Cu3Si3B2 (space group P-1) by r2SCAN -> formation energy from the elements 0.07 eV atom⁻¹
RhZrTe4 (space group P2/m) by r²SCAN+rVV10 -> atomic volume 28.1 Å³ per atom